Calculated properties

When Al(CH3)3 adsorbed on Al-terminated Al3Ta(110) is calculated with rev-vdW-DF2 (remark: some starts fell apart, so it may be short-lived), the shortest bond from adsorbate Al to surface Al is 2.63 Å, the shortest bond from adsorbate Al to surface Ta is 2.87 Å, the shortest bond from adsorbate C to surface Al is 2.21 Å and the longest Al-C bond length within the adsorbate is 2.21 Å.
When AlCpI adsorbed on Al-terminated θ-CuAl2(001) is calculated with rev-vdW-DF2, the shortest bond from adsorbate Al to surface Al is 2.63 Å, the shortest bond from adsorbate I to surface Al is 2.75 Å, the longest Al-C bond length within the adsorbate is 2.42 Å, the longest C-C bond length within the adsorbate is 1.43 Å and the Al-I bond length within the adsorbate is 2.98 Å.
We ran rev-vdW-DF2 on Al(N(CH3)2)Cp adsorbed on Al/Sc-terminated Al3Sc(111) and found that its shortest bond from adsorbate Al to surface Al is 2.66 Å, its shortest bond from adsorbate Al to surface Sc is 3.18 Å, its shortest bond from adsorbate N to surface Al is 2.09 Å, its shortest bond from adsorbate C to surface Sc is 2.79 Å, its Al-N bond length within the adsorbate is 1.97 Å and its C-N bond length within the adsorbate is 1.48 Å.
We ran rev-vdW-DF2 on Al(CH$_{3}$)$_{2}$F on Al-terminated gamma-TiAl(110) and found that its shortest bond from adsorbate Al to surface Al is 2.63 Å, its shortest bond from adsorbate Al to surface Ti is 2.84 Å, its shortest bond from adsorbate C to surface Al is 2.20 Å, its shortest bond from adsorbate F to surface Al is 1.88 Å, its longest Al-C bond length within the adsorbate is 2.20 Å and its Al-F bond length within the adsorbate is 1.87 Å.